Crystal	Symmetry	Method	Result
hexagonal Sc6Sn2Si	#189	r2SCAN	mean Bader effective charge Q_B of Sc 1.29 e; mean Bader effective charge Q_B of Sn -2.43 e; mean Bader effective charge Q_B of Si -2.88 e
tetragonal SrCuS2	#129	r2SCAN	mean Bader effective charge Q_B of Sr 1.57 e; mean Bader effective charge Q_B of Cu 0.58 e; mean Bader effective charge Q_B of S -1.07 e
Ti2VIr	P4/mmm	r2SCAN	mean Bader effective charge Q_B of Ti 1.17 e; mean Bader effective charge Q_B of V -0.48 e; mean Bader effective charge Q_B of Ir -1.86 e
orthorhombic FeCo14Zn	#38	r2SCAN	mean Bader effective charge Q_B of Fe 0.28 e; mean Bader effective charge Q_B of Co -0.02 e; mean Bader effective charge Q_B of Zn 0.02 e
monoclinic ordered CaSn0.5Ge0.5	#11	r2SCAN	mean Bader effective charge Q_B of Ca 1.35 e; mean Bader effective charge Q_B of Sn -1.22 e; mean Bader effective charge Q_B of Ge -1.49 e
tetragonal CrH2	#139	r2SCAN	mean Bader effective charge Q_B of Cr 1.11 e; mean Bader effective charge Q_B of H -0.56 e
tetragonal KCO	#139	r2SCAN	mean Bader effective charge Q_B of K 0.85 e; mean Bader effective charge Q_B of C 0.46 e; mean Bader effective charge Q_B of O -1.32 e
hexagonal Nb4InC2Se	#187	r2SCAN	mean Bader effective charge Q_B of Nb 1.37 e; mean Bader effective charge Q_B of In -0.57 e; mean Bader effective charge Q_B of C -1.90 e; mean Bader effective charge Q_B of Se -1.10 e
tetragonal NpCl4	#141	r²SCAN+U	mean Bader effective charge Q_B of Np 2.39 e; mean Bader effective charge Q_B of Cl -0.60 e
tetragonal SrCu6As4	#139	r2SCAN	mean Bader effective charge Q_B of Sr 1.40 e; mean Bader effective charge Q_B of Cu 0.23 e; mean Bader effective charge Q_B of As -0.69 e
Ag4HgSi2S7	Cc	r2SCAN	mean Bader effective charge Q_B of Ag 0.45 e; mean Bader effective charge Q_B of Hg 0.63 e; mean Bader effective charge Q_B of Si 2.65 e; mean Bader effective charge Q_B of S -1.11 e
SrZn2Ge2	C2/m	r2SCAN	mean Bader effective charge Q_B of Sr 1.39 e; mean Bader effective charge Q_B of Zn 0.11 e; mean Bader effective charge Q_B of Ge -0.80 e
tetragonal Ca2La4As3N2	#139	r²SCAN+rVV10	mean Bader effective charge Q_B of Ca 1.46 e; mean Bader effective charge Q_B of La 1.59 e; mean Bader effective charge Q_B of As -1.89 e; mean Bader effective charge Q_B of N -1.80 e
monoclinic KV2SbO8	#12	r2SCAN	mean Bader effective charge Q_B of K 0.91 e; mean Bader effective charge Q_B of V 2.28 e; mean Bader effective charge Q_B of Sb 3.18 e; mean Bader effective charge Q_B of O -1.08 e
tetragonal Fe6IrSi	#123	r2SCAN	mean Bader effective charge Q_B of Fe 0.25 e; mean Bader effective charge Q_B of Ir -1.17 e; mean Bader effective charge Q_B of Si -0.31 e
NbFe2Pt9	P4/mmm	r2SCAN	mean Bader effective charge Q_B of Nb 1.75 e; mean Bader effective charge Q_B of Fe 1.03 e; mean Bader effective charge Q_B of Pt -0.42 e